OH-terminated amorphous HfO2 (6.7 OH nm⁻²), trimethylindium adsorbed on a full inhibitor layer of butanethiol (bound by BuSH + OH* → C4H9S* + H2O; 3.3 per nm²), less one molecule per cell,, 1.19 nm² cell, gas at 10 Pa
functional: transition-state theory on HSE06-D3(BJ)//r2SCAN+rVV10
remark: not checked against measurements; one patch of a glass that a learned potential made; with estimated vibrations
lg θeq for molecular adsorption at 250 °C, with no reactions considered: -4.0